Computed values

Task: estimate the DFT-r2SCAN result for Mn2Ge in P-62m.
Answer: mean Bader basin volume (Mn) 12.4 Å³ and mean Bader basin volume (Ge) 17.6 Å³

Task: estimate the DFT-r2SCAN result for Sc3C2 in R-3c.
Answer: magnetisation 0.11 T and spin polarisation at Fermi level 27 %